First-principles data

Formula  Symmetry  System  Theory  Remark  Result
gas-phase silylation reaction TiCl₄ + SiH₂Cl₂ → Ti(SiHCl₂)Cl₃ + HCl  -  -  transition-state theory with Eckart tunneling on ωB97M-V//ωB97X-D3(BJ)  not checked against measurements  base-10 logarithm of the high-pressure-limit probability of reaction per collision at 100 °C -32.2; base-10 logarithm of the high-pressure-limit probability of reaction per collision at 200 °C -26.4; base-10 logarithm of the high-pressure-limit probability of reaction per collision at 300 °C -22.5; base-10 logarithm of the high-pressure-limit probability of reaction per collision at 400 °C -19.9
C in place of one W atom 5.1 Å below the Si-terminated tetragonal WSi2(112) surface  -  C relaxes off the site  BEEF-vdW on rescaled rev-vdW-DF2 geometries  the same calculation in rev-vdW-DF2 missed its lab check on pure metals; metastable, as a structure with a displaced host atom lies lower  ΔE_sub for C replacing W, with μ(C) = E(CH₄, gas) − 2 E(H₂, gas) and μ(W) = E(solid W) per atom 6.53 eV
gas-phase ion-pair formation e⁻ + Si(SiMe3)F2 → Si(SiMe3)F⁺ + F⁻ + e⁻  -  -  r²SCAN-D4//ωB97X-D3(BJ)  not checked against measurements  thermochemical reaction threshold ΔE(0 K) 9.65 eV
a-In–Ga–Zn–O with cation ratio In:Ga:Zn = 1:1:2  -  O atom (bonded to 1 In and 3 Zn; 3.35 Å from the defect) at an O vacancy holding two H (charge 0; as two H on metals; the missing O was bonded to 1 In, 1 Ga and 2 Zn; nearest metals In at 1.9 Å, Zn at 2.4 Å, Zn at 2.4 Å, Ga at 2.7 Å and Zn at 3.4 Å)  HSE06 on r²SCAN geometries  such values missed their lab check; a learned potential made the glass; includes a lasting rearrangement of the glass  NQCC C_Q for ¹⁷O -3.54 MHz
GeH⁻ + NH₂ channel of dissociative attachment to GeH(NH₂) in the gas phase  -  -  PBE0-D3(BJ)//ωB97X-D3(BJ)  not checked against measurements  thermochemical reaction threshold ΔE(0 K) 2.47 eV
a-Al₂O₃ between two TiN(001) contacts (5.2 extra O/nm²)  -  N atom (bonded to 6 Ti at 2.07 to 2.42 Å; 2.2 Å into the electrode from the electrode's outer plane) in a stack  PBEsol ΔSCF on r²SCAN geometries  atoms' shifts narrowly missed their lab check; one small model of the interface; the stack has a lower, rebuilt form  Fermi-level-referenced N 1s binding energy (calibrated with one measured line) 397.15 eV; XPS binding-energy shift of N 1s referenced to the average line in the electrode's interior -0.35 eV; ΔE_B(N 1s, initial state) relative to the electrode interior mean -0.25 eV; final-state component of the N 1s CLS (vs. mean line in the electrode interior) -0.10 eV
the gas-phase dissociation WO2 → WO + O  -  -  B2GP-PLYP-D3(BJ)//ωB97X-D3(BJ)  not checked against measurements; a ground state's spin is unsure  energy required to break the bond at T = 0 K 6.89 eV
H₂S on θ-TaN(0001) carrying a complete NH overlayer in the lattice sites of the next N layer  -  coverage 1.12 per nm², intact  r²SCAN+rVV10  an idealized termination  adsorbate charge state from Bader charge analysis (net charge, electron gain negative) -0.02 e; work function change upon adsorption 0.46 eV
Cl⁻ formation from gaseous SiCl(NH₂)₂ by electron-induced ion-pair dissociation, leaving Si(NH₂)₂⁺  -  -  B2GP-PLYP-D3(BJ)//ωB97X-D3(BJ)  not checked against measurements  thermochemical reaction threshold ΔE(0 K) 7.37 eV
bare (110)-oriented molybdenum surface  -  N atom (in C2H5N; bonded to 2 C, and to 2 Mo of the surface) of the adsorbed product of the step NMe2* → MeN=CH2* + H* (earlier: NMe2 is adsorbed alone), coverage 0.89 per nm²  r²SCAN ΔSCF on r²SCAN+rVV10 geometries  its lab check passed, but had no case like this; the product may have lower forms  N 1s XPS peak position on a Fermi-referenced binding-energy scale calibrated with one measured line 398.38 eV
adsorbed MoO(OH)Br₂ on silicon-terminated MoSi₂(101̄1) (hexagonal polymorph)  -  -  RPBE//rev-vdW-DF2  the same calculation in rev-vdW-DF2 missed its lab check  formation energy ΔE_f with respect to solid molybdenum and gaseous HBr, H₂O and H₂ -2.21 eV
the reaction Al(Me-amd)(CH3)* → Al(Me-amd)* + CH3* on Al/Ir-terminated IrAl(110)  -  Me-amd: N,N'-dimethylacetamidinate  RPBE//rev-vdW-DF2  this method puts whole depositions too far uphill  ΔE_rxn (species adsorbed separately) -0.51 eV
a shorted capacitor of tetragonal (P4mm) BaTiO3 (001) between Ru-ended RuAl(001) electrodes  -  17 cation planes thick, ending in TiO2, CsCl-type RuAl strained to fit the film, abrupt single-domain model, planes counted from the interface that the polarization points away from  r²SCAN+rVV10  not checked against measurements; the electrode is strained by up to 5.9%  LDOS at E_F (cation plane 7) 6e-05 per eV per cation; LDOS at E_F (cation plane 8) 8.6e-07 per eV per cation; LDOS at E_F (cation plane 9) 4.6e-05 per eV per cation; LDOS at E_F (cation plane 10) 3.1e-06 per eV per cation; LDOS at E_F (cation plane 11) 0.00045 per eV per cation; LDOS at E_F (cation plane 12) 2.8e-05 per eV per cation
a-SiO₂/a-InGaZnO₄ stack  -  O vacancy with added H (charge +3; 1.8 Å into the amorphous InGaZnO4 from the interface; nearest its centre are H at 0.0 Å, O at 1.0 Å and O at 1.8 Å) in a stack  PBEsol on HSE06 geometries  atoms' shifts narrowly missed their lab check; one small model of the interface; includes a wider rearrangement of the stack; atoms move off their sites; the passivant doesn't stay bonded at the defect  initial-state Zn 2p BE shift due to the defect for the atom with the lower of 2 distinct values 3.1 Å from its center 0.47 eV; defect-induced Zn 2p BE shift without final-state effects (one atom 3.1 Å from the defect center, higher signed value of the 2 site types there) 1.54 eV; defect-induced initial-state O 1s core-level shift for one atom 3.1 Å from the defect center 1.42 eV; defect-induced initial-state O 1s binding-energy shift for one atom 3.3 Å from the defect center (3rd highest value among 3 site types at that distance) 0.49 eV; change in O 1s binding energy on introducing the defect (initial-state model, single-atom value, 2nd highest among 3 kinds of site 3.3 Å from the defect centre) 0.56 eV; initial-state O 1s core-level shift (CLS) in binding energy due to the defect for a single atom at 3.3 Å from its centre (highest in value of 3 inequivalent sites there) 1.45 eV
a-InGaO (In:Ga = 1:2)  -  Ga atom (bonded to 5 O at 1.91 to 1.96 Å), defect-free, quenched sample 2  r²SCAN with semicore states  such values missed their lab check; a learned potential made the glass  nuclear quadrupole coupling constant C_Q of ⁷¹Ga 17.1 MHz
a-In–Ga–Zn–O with cation ratio In:Ga:Zn = 4:1:1  -  Ga atom (bonded to 5 O at 1.85 to 2.30 Å), defect-free, quenched sample 1  r²SCAN with semicore states  such values missed their lab check; a learned potential made the glass; the sign means little, as η is near 1  nuclear quadrupole coupling constant C_Q of ⁷¹Ga -19.1 MHz
amorphous InGaZnO4 (cooled at 270 K/ps)  -  Ga atom (bonded to 4 O; 3.91 Å from the defect) at an O vacancy holding one H (charge -1; as H on metal; the missing O was bonded to 2 In, 1 Ga and 1 Zn; nearest metals Ga at 1.8 Å, Zn at 1.9 Å, In at 2.3 Å, In at 3.5 Å and In at 3.6 Å)  LAK on r²SCAN geometries  such values missed their lab check; a learned potential made the glass; metals trap two of the electrons, and in HSE06 such forms are almost never as stable as charge +1; includes a lasting rearrangement of the glass  nuclear quadrupole coupling constant C_Q of ⁷¹Ga 17.9 MHz
wurtzite GaN  -  Ge substituting for N, net spin 1 μB at charge 0 and 0 μB at charge -1  HISS + one-dimensional multiphonon theory with HSE06 coupling  from an extrapolated curve; other routes probably dominate; such values missed their lab check badly, and real capture can be far faster  direct nonradiative multiphonon hole capture cross section at room temperature, initial charge state -1 2.4e-22 cm²
H_O (one H on an O site) in amorphous In-Sn-Zn oxide with In:Sn:Zn = 3:1:2  -  mean over sites  r²SCAN  a learned potential made the glass; not checked against measurements; in r2SCAN it would probably ionise first at some sites  lowest single-hop barrier from metal-bound H to hydroxyl, charge state +1 1.09 eV; min. hopping barrier (single hop), H moving among metals, charge state +1 1.45 eV
β-Si₃N₄  -  Ag substituting for Si, in its lowest form at each charge  HSE  not checked against measurements  (1-/2-) charge transition level above the VBM 1.90 eV; pressure coefficient of the (-1/-2) charge transition level with respect to the valence band edge 12 meV/GPa; d[E_C − ε(-1/-2)]/dP 2 meV/GPa
rutile SnO₂  -  N substituting for O next to N substituting for O, in its lowest form at each charge  r²SCAN  the supercell may bias an open shell's anisotropy; not checked against measurements  strain derivative of the formation energy in charge state 0 under tensile biaxial strain in the (001) plane -94 meV/%; strain derivative of the defect formation energy for uniaxial stress along [100] (tensile strain positive), charge state 0, minimum over defect orientations -22 meV/%; rate of change of the formation energy with uniaxial-stress tensile strain along [100], q = 0, highest value over orientations -16 meV/%
gaseous SnMe2(OH)⁺  -  singlet, cation of: hydroxodimethyltin  ωB97X-D3(BJ)  -  zero-point energy 2.354 eV
a-InZnO (In:Zn = 1:1)  -  In atom (bonded to 5 O; 3.89 Å from the defect) at an O vacancy holding one H (charge +1; as H on metal; the missing O was bonded to 1 In and 3 Zn; nearest metals Zn at 1.9 Å, Zn at 2.0 Å, Zn at 2.2 Å, In at 2.4 Å and Zn at 3.0 Å)  HSE06 on r²SCAN geometries  such values missed their lab check, which had only other elements; a learned potential made the glass  ¹¹⁵In quadrupole coupling C_Q (eQV_zz/h) 178 MHz
polar orthorhombic (Pca21) HfO2 with Ti on 12.5% of the cation sites  -  stress-free, one quasi-random Hf28Ti4O64 cell, lowest unconstrained path found for polarization reversal in 32 formula units  GGA-PBEsol  not checked against measurements; the saddle is unconfirmed  switching barrier E_b 44.5 meV per formula unit
Mg substituting for Ni at the Σ5 (310)[001] symmetric tilt grain boundary in CsCl-type NiAl  -  3.86 solute atoms per nm²  PBEsol + Landauer transport  the same calculation in r2SCAN missed its lab check on pure metals' clean boundaries; the solute changed the boundary's structure; may not be converged  impurity-induced excess boundary resistance (resistance × area) 0.317 fΩ m²; RA product 0.873 fΩ m²; electron reflection coefficient R (mean) 46.8 %; Landauer conductance per unit area 0.5356 ×10¹⁵ S/m²
formation of MoO(NH)* and H* from Mo(NH)(OH)* on the Mo/N-terminated β-Mo₂N(001) slab  -  -  rev-vdW-DF2  this method puts whole depositions too far uphill  ΔE_rxn (species adsorbed separately) -0.61 eV
a-In–Ga–Zn–O with cation ratio In:Ga:Zn = 2:1:2  -  O atom (bonded to 2 In and 1 Ga at 1.79 to 2.24 Å), defect-free, quenched sample 3  LAK on r²SCAN geometries  such values missed their lab check; a learned potential made the glass  NQCC C_Q for ¹⁷O 4.03 MHz
bare TiN(100) slab  -  reaction Mo(NtBu)2(NMe2)2 → Mo(NtBu)2(NMe2)* + NMe2* (Mo(NtBu)2(NMe2)2 = bis(tert-butylimido)bis(dimethylamido)molybdenum) at a full inhibitor layer of aniline (bound by aniline → C6H6N* + ½ H2; 4.5 per nm²), 1.78 nm² cell  optB88-vdW//r²SCAN+rVV10  not checked against measurements; from a constrained structure, not a true saddle; its electronic state is in doubt  activation energy from the adsorbed state 5.52 eV
a-In–Ga–Zn–O with cation ratio In:Ga:Zn = 1:3:6  -  O atom (bonded to 1 Ga and 3 Zn; 3.27 Å from the defect) at an O vacancy (charge +2; the missing O was bonded to 4 Zn; nearest metals Zn at 2.2 Å, Zn at 2.3 Å, Zn at 2.5 Å, Zn at 2.6 Å and Zn at 2.7 Å)  HSE06 on r²SCAN geometries  such values missed their lab check; a learned potential made the glass  NQCC C_Q for ¹⁷O 2.48 MHz
Ru (0001), bare  -  inhibitor layer of 1,3-dimethylimidazol-2-ylidene (bound by IMe → C5H7N2* + ½ H2), 1.57 nm² cell, 0.6 molecules per nm²  r²SCAN+rVV10  -  Φ 4.12 eV
monoclinic ZrO₂  No. 14  S substituting for O, on the O site with 3 Zr neighbours at a mean 2.09 Å, net spin 1 μB at charge +1 and 0 μB at charge 0  HISS  it has rearranged away from the named sites; one charge is never the lowest (negative U); such barriers missed their lab check, and real ones can be far lower  non-radiative electron-capture barrier by Marcus theory, starting from charge state +1 1.36 eV
LiIr  P-6m2  r2SCAN structure  LAK  -  ⟨v_F⟩ 8.25 ×10⁵ m/s